DFT results

Crystal & Space group & Functional & ZT_max (n-type, T = 900 K, κph scaled from 300 K) \\
\hline
Ba2CeS4 & Pbam & derived from AMSET without the carriers' screening of phonons (r2SCAN's bands fitted to HSE06's, with spin-orbit coupling), and from the phonons' Boltzmann equation (r2SCAN+rVV10) & 0.040 \\
MoGa2O6 & #136 & derived from AMSET without the carriers' screening of phonons (r2SCAN's bands fitted to HSE06's, with spin-orbit coupling), and from the phonons' Boltzmann equation (r2SCAN) & 0.11 \\